DFT results

monoclinic HfO2 (P21/c), interstitial N, net spin 0 μB at charge +1 and 1 μB at charge 0, in a metastable form at charge +1
functional: HISS
remark: a lower electronic state was found; one vibration describes it poorly; the host also self-traps holes; such barriers missed their lab check, and real ones can be far lower
classical capture barrier from the configuration-coordinate curves (hole capture at charge 0): 0.12 eV